Simulation summary

reactant complex (RC) for Si(OCH3)3(CH2CH2CH3) + SiH(OSiH3)3 → Si(OCH3)2(CH2CH2CH3)(Si(OSiH3)3) + CH3OH (gas phase), singlet; second reactant: a molecular model of a hydride; surface modeled: silica / ωB97X-D3(BJ) / scissile Si–O bond distance: 1.65 Å / Si–O Mayer BO (bond cleaved in the reaction): 1.09 / scissile H–Si bond distance: 1.47 Å / H–Si Mayer BO (bond cleaved in the reaction): 0.97 / Si–Si distance (bond formed in the reaction): 4.16 Å / Mayer bond index for the Si-Si bond formed by the reaction: 0.00
gas-phase ligand exchange Ru(MeCp)2 + AlH3 → RuH(MeCp) + AlH2(MeCp) / PW6B95-D3(BJ)//ωB97X-D3(BJ) (remark: not checked against measurements) / enthalpy of the singlet transition state for step 1 of 2 relative to the separated reactants at 298 K: 59.8 kJ mol⁻¹
the gas-phase dissociative ionization e⁻ + MgF2 → MgF⁺ + F + 2 e⁻ / CCSD(T)//ωB97X-D3(BJ) (remark: not checked against measurements) / thermodynamic energy threshold E_thr at 0 K: 13.84 eV
the gas-phase ion-pair formation e⁻ + ZnH(NHtBu) → ZnH⁻ + NHtBu⁺ (rearranged) + e⁻ / B2GP-PLYP-D3(BJ)//ωB97X-D3(BJ) (remark: not checked against measurements) / thermodynamic energy threshold E_thr at 0 K: 7.60 eV
amorphous SiO2 film surface with an areal OH density of 4.1/nm², reaction O-H* + Ru(dmbd)(CO)3 → O-Ru(CO)3(dmbd·H)* (Ru(dmbd)(CO)3 = tricarbonyl(2,3-dimethylbutadiene)ruthenium) at a full inhibitor layer of acetic acid (bound by AcOH + OH* → C2H3O2* + H2O; 3.4 per nm²), less one molecule per cell,, 1.45 nm² cell, gas at 10 Pa / transition-state theory on ωB97M-V//r2SCAN+rVV10 (remark: not checked against measurements; one patch of a glass that a learned potential made; the slab has a lower form; with estimated vibrations) / Arrhenius activation energy at 250 °C, relative to the adsorbed state: 1.37 eV / log10 of the rate constant from the adsorbed state in s⁻¹ at 250 °C: -0.5 / base-10 logarithm of the reverse rate coefficient in s⁻¹ at 250 °C: 1.9 / log10 of the one-way (forward) rate per site in s⁻¹ at 250 °C, with no reverse reaction: -8.4
amorphous HfO2 film surface with an areal OH density of 6.7/nm², reaction C6H11* + H2 → C6H12 + H* at a full inhibitor layer of 3-hexyne (bound by hexyne + H* → C6H11*; 2.5 per nm²), 1.19 nm² cell, gas at 10 Pa / transition-state theory on r2SCAN+rVV10 (remark: this method missed its lab check on layers' densities and losses; a higher saddle may lie on the way; one patch of a glass that a learned potential made; with estimated vibrations) / log10 of the pre-exponential factor for the reaction from the adsorbed state in s⁻¹ at 250 °C: 11.7 / log10 of the rate constant from the adsorbed state in s⁻¹ at 250 °C: -16.1
tetragonal Ti2ReB2 (space group P4/mbm, tetragonal), r2SCAN structure / r2SCAN + SOC / G/A (ballistic) across (001): 0.579 ×10¹⁵ S/m² / G/A (ballistic) across (100): 0.318 ×10¹⁵ S/m² / G/A (ballistic) across (110): 0.301 ×10¹⁵ S/m² / G/A (ballistic) across (101): 0.519 ×10¹⁵ S/m² / G/A (ballistic) across (111): 0.476 ×10¹⁵ S/m²
4-layer stack of H-MoTe2 in AbA BcB CbC BcB stacking, sites lettered from the bottom, anions in capitals / rev-vdW-DF2 with spin-orbit coupling (remark: not checked against measurements) / proportion of the conduction-band-edge state localised in layer 1 from the bottom: 15 % / proportion of the conduction-band-edge state localised in layer 2 from the bottom: 32 % / proportion of the conduction-band-edge state localised in layer 3 from the bottom: 38 % / proportion of the conduction-band-edge state localised in layer 4 from the bottom: 16 %
bare Mo(110), reaction MoCl5 → MoCl4* + Cl* at a full inhibitor layer of diethyl sulfide (bound by Et2S → C2H5S* + C2H5*; 2.6 per nm²), less one molecule per cell,, 1.54 nm² cell, gas at 10 Pa / transition-state theory on rev-vdW-DF2//r2SCAN+rVV10 (remark: not checked against measurements; an unconfirmed saddle; its electronic state is in doubt; the inhibitors move aside, over an unknown barrier; the product can fall back, so it assumes a further step that takes 1 s; the reference layer relaxed to a lower form; with estimated vibrations) / base-10 logarithm of the per-site net rate in s⁻¹ at 250 °C, assuming no competing reactions: 0.5 / base-10 logarithm of the per-site net rate in s⁻¹ at 400 °C, assuming no competing reactions: 0.4 / base-10 logarithm of the per-site net rate in s⁻¹ at 550 °C, assuming no competing reactions: 0.3
gas-phase electron-impact dissociative ionization e + SiH2F2 → SiH2F⁺ + F + 2e / CCSD(T)//ωB97X-D3(BJ) (remark: not checked against measurements) / thermodynamic energy threshold E_thr at 0 K: 14.90 eV
Si2N2O (space group Cmc21), N on O's site next to a vacancy of O, charge -1, Cs symmetry, local vibrational mode: the highest of 2, an asymmetric Si-N-Si stretch / r2SCAN (remark: its lab check passed, but had no case like this; the structure may be metastable in r2SCAN) / ν_harm(¹⁵N) − ν_harm(¹⁴N) for isotopic substitution of the defect N: -32.5 cm⁻¹
tetragonal BaTiO3 (space group P4mm), P on Ba's site / r2SCAN with HSE06 band edges (remark: the perfect host is probably unstable at 0 K; the host's gap is unsure) / (3+/+) charge transition level above the VBM: 2.01 eV / (3+/+) charge transition level below the CBM: 1.29 eV
gas-phase reaction Ru(chd)(CO)2 + Si(NH2)(OSiH3)3 → RuH(NHSi(OSiH3)3)(chd)(CO)2, second reactant: a molecular model of an amino group on oxide; surface modeled: silicon oxynitride; chd: 1,3-cyclohexadiene / r2SCAN-D4//ωB97X-D3(BJ) (remark: not checked against measurements) / 298 K activation enthalpy for the singlet channel measured from the separated-reactant asymptote: 58.5 kJ mol⁻¹
monoclinic ZrO2 (space group P21/c), Mg on Zr's site / HSE06 (remark: the host's gap may be too narrow) / (0/2-) charge transition level above the VBM: 1.38 eV / (0/2-) charge transition level below the CBM: 3.89 eV
tetragonal (P42/nmc) ZrO2 with Gd on 12.5% of the cation sites and Ta on 12.5% of the cation sites, stress-free, one quasi-random Zr24Gd4Ta4O64 cell / r2SCAN+rVV10 / O effective coordination number: 3.1 / average bond length of O: 2.139 Å
aqueous [TiO(C2H6O7P2)(H2O)3], distorted octahedral, singlet, ligand bound by 2 phosphoryl O, protonated at alcohol O and phosphoryl O ×2; ligand, in any protonation state: 1-hydroxyethane-1,1-diphosphonate / ωB97M-V/SMD//B3LYP-D4 with no outer waters / ε_HOMO: -9.855 eV / ε_LUMO (orbital may be diffuse): 0.369 eV / continuum-model energy of solvation: -265.5 kJ mol⁻¹ / electric dipole moment: 19.14 D
the 180° domain wall on (10-10) in wurtzite MgSe, the zigzag inversion boundary IDB* / PBEsol (remark: not checked against measurements) / DW energy: 72.6 mJ/m² / areal energy barrier for rigid domain-wall motion by one step: 162.5 mJ/m² / polarization change from one side of the DW to the other: 99.9 μC/cm²
amorphous In-Ga-Zn oxide (In:Ga:Zn = 2:1:2), In atom (with a share of the trapped electrons; neighbours O at 2.13, 2.17, 2.24 and 2.41 Å; nearest metal Zn at 2.53 Å; 2.88 Å from the defect) at interstitial H (charge -1; as a hydroxyl; nearest metals Zn at 2.6 Å, In at 2.7 Å, In at 2.7 Å, Zn at 2.9 Å and In at 2.9 Å) / HSE06 on r2SCAN geometries (remark: such values missed their lab check, which had only other elements; a learned potential made the glass; it may ionize in a larger cell; metals trap two of the electrons, and in HSE06 such forms are almost never as stable as charge +1) / C_Q(¹¹⁵In): -332 MHz / EFG tensor asymmetry: 0.12
clean (0001) surface of ruthenium, reaction BuPO3H2 → O2P(OH)Bu* + H* (by O-H scission; BuPO3H2 = butylphosphonic acid), 1.01 nm² cell / rev-vdW-DF2//r2SCAN+rVV10 (remark: r2SCAN+rVV10 missed its lab check on barriers) / reaction barrier from the adsorbed state: 0.29 eV / apparent barrier (transition state vs. separated reactants): -1.16 eV
V (space group Im-3m), O trapped at a vacancy, vacancies in equilibrium, under 1 bar each of H2O and H2, if no compound forms / r2SCAN+rVV10 on rescaled r2SCAN geometries (remark: not checked against measurements; run without spin, though r2SCAN would give the crystal moments; beyond the dilute limit, so only a formal value) / base-10 logarithm of the solid solubility of oxygen at 100 °C in atoms per matrix atom: 2.6 / base-10 logarithm of the solid solubility of oxygen at 400 °C in atoms per matrix atom: 0.8 / base-10 logarithm of the solid solubility of oxygen at 800 °C in atoms per matrix atom: 0.1
reaction MoF5* + Si* → MoF4* + SiF* on Si-terminated hexagonal MoSi2(10-11) / RPBE//rev-vdW-DF2 (remark: the surface itself rearranges; further bonds break past the saddle) / energy barrier measured from the isolated adsorbed reactants: 1.00 eV
amorphous sp²-bonded BN, one Cl2 molecule, at one cell's lowest site, centred 3.02 Å from the nearest atom of the undisturbed glass, closest contact Cl to N 2.34 Å / r2SCAN on r2SCAN+rVV10 geometries (remark: not checked against measurements; the glass is a bond-switching model; for the intact gas, which may also react with the glass) / solution energy (relative to the free gas, negative if bound): -0.20 eV
amorphous SiO2 with an orthorhombic Hf0.5Zr0.5O2(100) overlayer, O vacancy (charge -2; 1.8 Å into the orthorhombic Hf0.5Zr0.5O2 from the interface; nearest its centre are Zr at 1.8 Å, Hf at 1.8 Å and Zr at 2.1 Å) in a stack / PBEsol on HSE06 geometries (remark: atoms' shifts narrowly missed their lab check; one small model of the interface; the alloy is an ordered stand-in) / defect-induced O 1s BE shift in the initial-state approximation (one atom, 2.8 Å from the defect center): -0.39 eV / defect-induced O 1s BE shift in the initial-state approximation (one atom, 2.9 Å from the defect center): -0.50 eV / defect-induced initial-state O 1s binding-energy shift for one atom 3.0 Å from the defect center (lower-valued of 2 site types at that distance): -0.47 eV / defect-induced initial-state O 1s binding-energy shift for one atom 3.0 Å from the defect center (higher-valued of 2 site types at that distance): -0.40 eV / defect-induced O 1s BE shift in the initial-state approximation (one atom, 3.1 Å from the defect center): -0.29 eV / defect-induced Hf 4f BE shift in the initial-state approximation (one atom, 3.2 Å from the defect center): -0.42 eV
CH3C(CH2)CH3 on N/Ti-terminated TiN(100) / detailed balance with unit sticking on optB88-vdW//rev-vdW-DF2 (remark: the same calculation in rev-vdW-DF2 missed its lab check on binding energies) / log10 of the desorption rate constant in s⁻¹ at 200 °C: 8.9 / log10 of the desorption rate constant in s⁻¹ at 300 °C: 10.1 / log10 of the desorption rate constant in s⁻¹ at 400 °C: 11.0